Simulation summary

PBEsol+D3 run on InGaPSb (010) surface in Cm, #8, film thickness 6.3 Å finished: ionization energy = 4.94 eV
vdW-DF2 run on Cd2ZnS2Te (11-20) surface in P3m1, #156, film thickness 6.2 Å finished: ionization energy = 5.85 eV
HISS+SOC run on Ga3AlPSb3 (11-20) surface in P3m1, #156, film thickness 4.2 Å (remark: doubtful: this k-mesh is coarse for a metal) finished: ionization energy = 5.77 eV
HISS run on ordered InP0.4As0.6 (100) surface in C2, #5, film thickness 4.7 Å finished: ionization energy = 5.11 eV
LDA run on CsClF6 (11-20) surface in R-3, #148, film thickness 15.8 Å finished: ionization energy = 8.36 eV
PBEsol run on InSbSe3, atomically thin sheet finished: ionization energy = 5.18 eV
WC run on Y2CF2 (11-20) surface in P-3m1, #164, film thickness 7.3 Å finished: ionization energy = 2.64 eV
HSE06 run on ordered Rb0.8K0.2H (11-20) surface in R-3m, #166, film thickness 6.2 Å finished: ionization energy = 3.76 eV
HSEsol run on SrCF (010) surface in C2/m, #12, film thickness 10.2 Å finished: ionization energy = 5.39 eV
HISS run on YBr3 in R-3, #148, atomically thin sheet, N = 2 layers finished: ionization energy = 8.82 eV
r2SCAN run on In3SeF7, Cl on the F site (ClF) (site 1 of 3) in a sheet, substitution level 1/21 (remark: doubtful) finished: ionization energy = 7.87 eV
LDA run on SrTcO3, (110) thin film, thickness ≈ 10 Å, indices referred to the ordered cell finished: ionization energy = 4.04 eV
rVV10 run on CdTe (010) surface in Pbca, #61, film thickness 18.4 Å finished: ionization energy = 5.37 eV; vs expt.: CdTe (F-43m): ionisation energy 5.7 eV
HISS run on YBiO4 (001) surface in P2/c, #13, film thickness 5.4 Å finished: ionization energy = 8.97 eV
LDA run on ilmenite-type ZnSnO3 (0001) surface, film thickness 4.7 Å finished: ionization energy = 7.17 eV
HSE06 run on Sr3SeTe2 (001) surface in Immm, #71, film thickness 13.8 Å finished: ionization energy = 4.77 eV
r2SCAN run on MnGe4Se5, (100) thin film, thickness ~9 Å, Sn replacing the outermost Ge atoms finished: ionization energy = 3.94 eV
PBEsol run on Ag3AuSe2 in R32, (10-10) surface, 4.2 Å film finished: ionization energy = 5.29 eV
SG4 run on InAlAsSb (100) surface in Pmn21, #31, film thickness 15.1 Å finished: ionization energy = 4.76 eV
HSE06+D3 run on NbS3-I in P-1, #2, atomically thin sheet, layer count 1 finished: ionization energy = 5.43 eV
LDA run on Rb2NiSb2, (100) thin film, approximately 7 Å thick, indexed in the ordered unit cell, with Bi on the outermost Sb sites finished: ionization energy = 2.69 eV
vdW-DF3-opt2 run on Cs2CaF4 (001) surface in I4/mmm, #139, film thickness 7.4 Å finished: ionization energy = 6.21 eV
N12 run on La2Hf2O5Se2 (101) surface in I4/mmm, #139, film thickness 4.0 Å finished: ionization energy = 4.73 eV
optB88-vdW run on MgHf2O5 (001) surface in Cmcm, #63, film thickness 15.5 Å finished: ionization energy = 5.51 eV